TiSi₂ (111) (Fddd)/TiN (100) (Fm-3m) stack / r2SCAN+rVV10 / interfacial work of separation 1.21 J/m2 / minimum distance across the interface d_min 1.84 angstrom / contact potential difference Φ(film) − Φ(substrate) 1.73 eV
LaOBr (001) (P4/nmm)/Cu₂O (110) (Pn-3m) stack / r2SCAN+rVV10 / minimum distance across the interface d_min 2.37 angstrom / interfacial dipole shift -1.04 eV
Ge/SiGe (Ge fraction 0.8125) interface, strained to Si₀.₀₃₁₂₅Ge₀.₉₆₈₇₅ (001) / HSE06 + SOC / conduction band offset (second layer relative to the first layer) -0.00598 eV / valence band offset (first layer relative to the second layer) 0.131 eV / calculated band gap of the first layer 0.714 eV / calculated band gap of the second layer 0.839 eV
In (101)/TaN-ended TaN (0001) (ε-TaN structure) / r2SCAN+rVV10 / interfacial work of separation 1.34 J/m2 / work of adhesion W_ad (at most 2γ_metal) 1.03 J/m2 / equilibrium wetting angle θ_eq 0 degrees / metal–substrate distance 2.27 angstrom
Pt (100) (Fm-3m)/W₂B (001) (I4/mcm) stack / r2SCAN+rVV10 / interfacial work of separation 6.79 J/m2 / minimum distance across the interface d_min 2.62 angstrom / contact potential difference Φ(film) − Φ(substrate) 0.676 eV
ZnGeP₂ (100) (I-42d)/BaO₂ (001) (I4/mmm) stack / r2SCAN+rVV10 / interfacial work of separation 1.30 J/m2 / minimum distance across the interface d_min 1.50 angstrom / interfacial dipole shift -0.646 eV
SiS₂ (010) (Ibam)/Ba₂ZnO₃ (001) (C2/c) stack / r2SCAN+rVV10 / interfacial work of separation 0.252 J/m2 / minimum distance across the interface d_min 2.96 angstrom / interfacial dipole shift 0.239 eV
Rh (111) (Fm-3m)/Rb₂PtCl₆ (111) (Fm-3m) stack / r2SCAN+rVV10 (remark: this method failed a lab check: work of separation) / interfacial work of separation 0.877 J/m2
Th (110) (Fm-3m)/InAs (110) (F-43m) stack / r2SCAN+rVV10 (remark: this method failed a lab check: work of separation) / interfacial work of separation 2.06 J/m2
Bi deposited on a-SiO₂ / r2SCAN with HSE06 band edges (remark: a learned potential made the glass; doubtful) / p-type Schottky barrier height 5.17 eV
Ni₆SnSi (No. 123) / DFT-r2SCAN / ΔE_f -0.27 eV per atom
P63/mmc Ti(0001) on Cmcm DyCl3(010), fit 2 / r2SCAN+rVV10 with HSE06 band edges (remark: this method failed a lab check: a barrier's change between two metals on one substrate; 4f levels left out) / n-type Schottky barrier height 0.196 eV / p-type Schottky barrier height 4.59 eV
Ta₄AlC₃ (0001) (P6₃/mmc)/CaGeN₂ (101) (I-42d) stack / r2SCAN+rVV10 / minimum distance across the interface d_min 2.06 angstrom / interfacial dipole shift 3.27 eV
Al₀.₄₃₇₅Ga₀.₅₆₂₅P₀.₆₈₇₅Sb₀.₃₁₂₅/In₀.₄₃₇₅Ga₀.₅₆₂₅As₀.₉₃₇₅P₀.₀₆₂₅ interface, strained to GaAs (001) / HSE06 + SOC / conduction band offset (second layer relative to the first layer) -0.534 eV / valence band offset (first layer relative to the second layer) -0.107 eV / calculated band gap of the first layer 1.51 eV / calculated band gap of the second layer 0.868 eV
P-62m Pd2Si(10-10) on Pmc21 AlGaN2(010) [wurtzite (10-10)] / r2SCAN+rVV10 with HSE06 band edges (remark: this method failed a lab check: a barrier's change between two metals on one substrate) / n-type Schottky barrier height 1.97 eV / p-type Schottky barrier height 2.42 eV
La deposited on a-Al₂O₃ / r2SCAN with HSE06 band edges (remark: a learned potential made the glass; doubtful) / p-type Schottky barrier height 4.90 eV
a-Mg₀.₆Al₀.₄O₁.₂ on GaN / dielectric-dependent PBE0 (remark: a learned potential made the glass) / calculated gate dielectric bandgap 6.40 eV
Pm-3m TiRe(110) on I-42d AgInSe2(101), fit 2 / r2SCAN+rVV10 (remark: this method failed a lab check: work of separation) / interfacial work of separation 2.68 J/m2
ZrO₂ (101) (P4₂/nmc)/HfGeO₄ (112) (I4₁/a) stack, lattice match 2 / r2SCAN+rVV10 / interfacial work of separation 2.91 J/m2 / minimum distance across the interface d_min 1.81 angstrom / interfacial dipole shift -0.378 eV
In(101) on NaCl(001) (rock salt structure) / r2SCAN+rVV10 (remark: this method failed a lab check: a work of adhesion's change between two substrates) / interfacial work of separation 0.250 J/m2 / work of adhesion W_ad (at most 2γ_metal) 0.254 J/m2 / equilibrium wetting angle θ_eq 121 degrees
BiITe on PtTeS / r2SCAN+rVV10 with HSE06 band edges / conduction band offset (top layer relative to the bottom layer) 0.403 eV
TiAl (101) (P4/mmm)/CaSe (100) (Fm-3m) stack, lattice match 2 / r2SCAN+rVV10 / minimum distance across the interface d_min 2.70 angstrom / interfacial dipole shift 1.59 eV
F-43m GaP(100) on P4/nmm SrTiN2(001) / r2SCAN+rVV10 with HSE06 band edges / valence band offset (film relative to the substrate) 0.570 eV / conduction band offset (film relative to the substrate) 0.865 eV
2D heterostructure CaFI/MoS₂ / r2SCAN+rVV10 with HSE06 band edges / conduction band offset (top layer relative to the bottom layer) 2.38 eV